{"compound": "hcp yttrium", "method": "DFT (r2SCAN)", "remark": "doubtful", "resistivity from phonons at 300 K (along c) [μΩ cm]": 36.93, "lab value": "resistivity = 35 μΩ cm (α, hcp, along c, 298 K)"}
{"compound": "beryllium", "space_group": "P63/mmc, hexagonal", "method": "DFT (r2SCAN)", "resistivity from phonons at 300 K (along c) [μΩ cm]": 3.902, "electron-phonon coupling constant λ": 0.168, "lab value": "resistivity = 4.3 μΩ cm (hexagonal, single crystal, along c, 298 K), electron–phonon coupling constant = 0.23 (by McMillan's formula)"}